First-principles data

| crystal | case | method | remark | minimum Ni–Ni distance within the cluster [angstrom] | minimum distance to surface F atoms [angstrom] | Σq_Bader over the cluster atoms [e] | net spin magnetisation of the cluster by Hirshfeld partitioning [μ_B] | cluster–substrate binding energy excluding the relaxation of the detached cluster (positive = bound) [eV] |
|---|---|---|---|---|---|---|---|---|
| a 6-atom Ni cluster on TiN(111), with a full layer of F in the places of the next N | lowest heaped or upright form | r2SCAN+rVV10 | an idealized termination | 2.26 | 2.15 | 0.50 | 7.2 | 0.77 |